Calculated properties

orthorhombic ordered In₀.₂₅Al₀.₇₅P in Amm2, -2% biaxial strain in the (100) plane; WC; energy relative to the unstrained cell 8.619 meV/atom; mean in-plane stress, positive in tension -3.176 GPa
CdGa3 in Cmmm, +2% uniaxial strain along [010], other dimensions held; SevenNet-0 (machine-learned potential); energy relative to the unstrained cell 0.917 meV/atom; uniaxial stress, positive in tension 0.703 GPa
orthorhombic AgCuS in Cmcm, -1% biaxial strain in the (001) plane; SevenNet-0 (machine-learned potential); energy relative to the unstrained cell 1.569 meV/atom; mean in-plane stress, positive in tension -1.333 GPa
rhombohedral LuCuO₂ in R3̄m, -2.4% uniaxial strain along [1-100], other dimensions held; MACE-MPA-0 (machine-learned potential); energy relative to the unstrained cell 5.287 meV/atom; uniaxial stress, positive in tension -4.860 GPa